HSE06 gives Sn12Ge4O31S in Fmm2 a ΔHf of -1.57 eV per atom.
r2SCAN gives the (101) surface of Ir3In6Te in Fmm2 a surface formation energy of 1.00 J/m^2.
r2SCAN predicts that tetragonal YB₂C₂ in #127 has a density of 4.38 g/cc, a decomposition energy (negative if stable) of -48 meV/atom, an energy of cohesion of 6.88 eV per atom and a total density of states (TDOS) at EF of 0.18 per eV per atom.
HSE06 predicts that orthorhombic KTlTa₂Te₂O₁₂ in #44 has a calculated Eg (direct) of 4.68 eV, a density of 6.47 g/cc and a decomposition energy (negative if stable) of 0 meV/atom.
HSE06+D3 gives MgCdGe2N4 in Pc a calculated VBM–CBM gap of 3.17 eV.
r2SCAN+U+rVV10 gives monoclinic Cu₂V₄O₁₁ in #12 a ΔHf of -1.95 eV per atom.
r2SCAN gives rhombohedral Tm₂Te₂Se in #166 a B0 of 21 GPa.
r2SCAN gives inverse spinel NiGa₂O₄ in #91 an atomic volume of 10.1 Å³/atom.